* InAl4As4Sb (Imm2): r2SCAN meta-GGA mean electron mass 0.19 electron masses
* SnSSe (C2/c), sheet, 3 layers: r2SCAN+D3(BJ) (remark: doubtful) mean electron mass 0.47 electron masses
* NiPtO3 (R-3): r2SCAN meta-GGA (remark: not the ground state) mean electron mass 2.02 electron masses
* Sr4As2ClBr (P2/m): DFT (PBEsol) (remark: doubtful) mean electron mass 0.39 electron masses
* CsFeGaF6 (P312): HISS mean electron mass 0.55 electron masses
* YGa3Cu4O8 (C2/m): r2SCAN meta-GGA mean electron mass 0.49 electron masses
* K3Au3As2 (R-3m): PBEsol+D3 mean electron mass 0.13 electron masses
* KNa2Au3AsP (R3m): HSE06 hybrid DFT (remark: doubtful) mean electron mass 0.25 electron masses
* Pb7Ge5O16 (Pm): r2SCAN meta-GGA mean electron mass 0.40 electron masses
* GaAl3Sb2As2 (Amm2): DFT (PBEsol) (remark: doubtful) mean electron mass 0.07 electron masses
* SnAu2F8 (P-1), freestanding sheet, 1-layer: DFT-LDA (remark: doubtful) mean electron mass 2.47 electron masses
* CsLaTe2 (R3m): DFT (PBEsol) mean electron mass 0.61 electron masses
* NiO2 (P6_3mc), freestanding sheet, N = 4 layers: r2SCAN+D3(BJ) mean electron mass 0.81 electron masses
* Pb5S2I6 (C2/m), freestanding sheet, N = 2 layers: rVV10 mean electron mass 0.34 electron masses
* MgGeN2 (I-42d): revTPSS mean electron mass 0.22 electron masses
* ScSb3Se4S2 (Pm): r2SCAN+D3(BJ) (remark: doubtful) mean electron mass 0.34 electron masses
* BiSb3Se4Te2 (Cm): PBEsol+D3(BJ) mean electron mass 0.13 electron masses
* NaBeP (P-6m2): DFT (PBEsol) mean electron mass 0.39 electron masses
* Rb3Te2Se (P3): revTPSS mean electron mass 0.28 electron masses
* Y2Ag2ZrTiS8 (C2/m): SCAN mean electron mass 0.42 electron masses
* Rb2KCu3As2 (R-3m): r2SCAN meta-GGA mean electron mass 0.46 electron masses
* YZnPO (C2/m): r2SCAN meta-GGA (remark: doubtful) mean electron mass 0.76 electron masses
* Cu2SnCl6 (R-3), freestanding sheet, 1-layer: r2SCAN+rVV10 mean electron mass 0.55 electron masses
* Rb2Co2NiS4 (Fmmm): r2SCAN meta-GGA (remark: doubtful) mean electron mass 1.06 electron masses